Simulation summary

With PBE0-D3(BJ) on r²SCAN+rVV10 geometries, we obtain for one He atom in a-WO3 (remark: not checked against measurements; a learned potential made the glass; its cells are open ones, with large voids; in some cells counted from a lower form of the glass) a median over 3 cells of the minimum solution energy (relative to the free gas, negative if bound) of -0.04 eV.
With HSE06 on r²SCAN geometries, we obtain for an O atom (bonded to 1 In and 2 Ga at 1.91 to 2.12 Å) in amorphous In-Ga-Zn oxide (In:Ga:Zn = 1:4:1) (defect-free, quenched sample 8) (remark: such values missed their lab check; a learned potential made the glass) a ¹⁷O quadrupole coupling C_Q (eQV_zz/h) of 3.76 MHz.